ωB97X-D3(BJ) predicts that gaseous TiF4(CO) (name: carbonyltetrafluorotitanium) has a max. bond angle F-Ti-F of 115 °.

ωB97X-D3(BJ) predicts that gaseous TiF4(AsH3)⁻ (doublet, anion of: (arsine)tetrafluorotitanium) has a max. bond angle F-Ti-F of 124 °.